Q: What does PBE give for Zr5RhSb3 [P63/mcm]?
A: The volume is 21.3 Å³ per atom.

Q: What does r2SCAN+D4 give for NO3Br [P212121]?
A: The net moment is 0.00 μB per atom.

Task: estimate the r2SCAN+rVV10 result for In(OH)2F [Cc].
Answer: density 4.53 g/cm³ and cohesive energy 4.02 eV/atom

Q: What does PBE give for Be2 C1 O4 [I-42d]?
A: The shear modulus is 142 GPa and the Young's modulus is 350 GPa.

Q: What does r2SCAN give for Cr1 N3 U2 [Immm]?
A: The volume is 13.0 Å³ per atom.

Task: estimate the HSEsol result for Ge2 Se6 Sn1 [Fdd2].
Answer: volume 30.3 Å³ per atom

Task: estimate the r2SCAN+D3 result for Hg2TeI [Cmcm].
Answer: energy of formation -0.21 eV per atom

Q: What does r2SCAN+D4 give for Al1 Bi2 Br5 Te2 [P-1]?
A: The volume is 33.4 Å³ per atom.

Q: What does PBE give for Al1 Ni3 Ti2 [P-3m1]?
A: The shear modulus is 53.7 GPa and the Young's modulus is 145 GPa.

Q: What does r2SCAN give for U5C2PS2 [R-3m]?
A: The volume is 19.5 Å³ per atom.

Task: estimate the r2SCAN result for Al1 Au1 Ta1 [P4122].
Answer: shear modulus 87 GPa and Young's modulus 227 GPa

Task: estimate the r2SCAN result for Fe1 H2 Mn1 O4 [Fdd2].
Answer: density 4.44 g/cm³, energy above competing phases 30 meV/atom and cohesive energy 4.54 eV/atom

Q: What does PBE give for Cl1 H4 N1 [P4/nmm]?
A: The energy above competing phases is -222 meV/atom.

Task: estimate the the Bethe-Salpeter equation (on r2SCAN's bands, from HSE06's gap) result for B2 Ge1 Mg1 O6 [P-31c] (gap: HSE06).
Answer: photon energy of the first bright exciton (counted from HSE06's gap) 5.37 eV

Q: What does r2SCAN give for Fe1 O7 Ra3 Ru1 [I4mm]?
A: The volume is 15.5 Å³ per atom.

Q: What does r2SCAN give for B2 Fe2 V1 [Pmma]?
A: The volume is 9.3 Å³ per atom.

Task: estimate the r2SCANh result for CuCo2FeS4 [C2].
Answer: volume 18.5 Å³ per atom

Q: What does r2SCAN+rVV10 give for Bi4 Cd1 In2 K2 [Cmce]?
A: The density is 7.35 g/cm³, the cohesive energy is 2.35 eV/atom and the states at Fermi level is 0.288 per eV per atom.

Q: What does PBE give for Ni3 Si1 Ti2 [P63/mmc]?
A: The net moment is 0.00 μB per atom.

Task: estimate the r2SCAN+rVV10 result for Cl14 Pd5 [C2].
Answer: energy of formation -0.64 eV per atom

Task: estimate the PBEsol result for LaNi9Si4 [I4/mcm].
Answer: net moment 0.00 μB per atom

Task: estimate the r2SCAN result for B6 Nb2 Pd1 [P6/mmm].
Answer: density 7.07 g/cm³, cohesive energy 6.38 eV/atom and states at Fermi level 0.30 per eV per atom

Task: estimate the r2SCAN result for F4 O1 Rb2 Tc1 [P4/mmm].
Answer: largest atomic moment 1.68 μB and magnetisation 0.23 T

Task: estimate the r2SCAN+U result for Cu4 Fe3 La1 O12 [Im-3].
Answer: energy of formation -1.36 eV per atom